Simulation summary

formula; system; functional; remark; half the slab's total excess 2D stress along the 5.01 Å lattice vector (tensile positive) [N/m]; excess in-plane normal force per unit width per face perpendicular to the 5.01 Å cell edge (positive in tension) [N/m]; per-face excess shear stress magnitude along the 5.01 Å cell vector [N/m]
Pca2_1 HfO2 (101) slab in vacuum (8 cation layers); polar axis ∥ c, 3 O_ads (peroxide)/36 Å² on each face; r2SCAN+rVV10; "not checked against measurements; includes the effect of the field from its faces' net charge"; -1.86; 4.28; 0.76